DFT results

| Formula | System | Theory | Remark | Infrared band strength per cell for out-of-plane polarisation [km/mol] |
|---|---|---|---|---|
| SiO2 (amorphous, surface OH: 4.1 nm⁻²) | band of the rock of CH3 bonded to C (mixed with the rock of CH3 bonded to N; C-C stretch of CH3 bonded to C; the highest in wavenumber of 3 such; 3 modes per cell) at the reacting site before the step O-H* + O-Hf(NEtMe)3* → (O)2Hf(NEtMe)2* + HNEtMe (earlier: Hf(NEtMe)4 binds at O-H and loses NEtMe as HNEtMe), 1.5 nm² cell | r2SCAN+rVV10 | not checked against measurements; one small patch, and a learned potential made the glass | 2.0 |